When a surface Cu atom (bonded to 9 Cu, and to Si of the adsorbate; level with the adsorbate-free surface's top heavy atom; Cu-Cu 2.50 to 2.59 Å, Cu-adsorbate Si 2.76 Å) beside reacted SiH3Cl (split into ClH2Si (on Cu) and H (on Cu)) on bare Cu(111) (coverage 1.14 per nm²) is calculated with PBEsol ΔSCF on r²SCAN+rVV10 geometries (remark: its lab check passed, but had no case like this; other products may be lower), the core-level Cu 2p3/2 binding energy (from the Fermi level, calibrated to one measured line) is 932.61 eV and the core-level Cu 2p3/2 binding-energy shift (relative to the substrate's own line) is -0.20 eV.